DFT results

Compound & Case & Theory & Remark & Result \\
\hline
α-cristobalite SiO$_{2}$(101) at a surface fluorine density of 4.9 nm⁻² & etch step (*O)2SiF2 + HF(g) + H2O(g) → (*O)SiF3 + *OH + H2O(g) (HF breaking the Si-O back bond, with H2O as the proton's relay; once the site has reacted with 1 HF), 1.63 nm² slab cell & r²SCAN+rVV10 & not checked against measurements & co-adsorption energy of both molecules before reaction (negative if bound) -0.93 eV; reaction energy (from the separated reactants to the separated products) -0.29 eV; reaction energy (from the separated reactants to the separated products, at the best site found) -0.53 eV; reaction energy (from the separated reactants to the adsorbed products, before desorption) -0.79 eV \\
Si(110) surface with each topmost Si atom bonded to one H atom & etch step (*Si)(*SiH)SiF2 + HF(g) + HF(g) → (*SiH)SiF3 + *SiH + HF(g) (HF breaking the Si-Si back bond, with a second HF as the proton's relay; once the site has reacted with 1 HF), A$_{cell}$ = 1.25 nm² & r²SCAN+rVV10 & not checked against measurements & co-adsorption energy of both molecules before reaction (negative if bound) -0.75 eV; reaction energy (from the separated reactants to the separated products) -1.98 eV; reaction energy (from the separated reactants to the adsorbed products, before desorption) -2.14 eV; desorption energy of the gaseous product 0.16 eV \\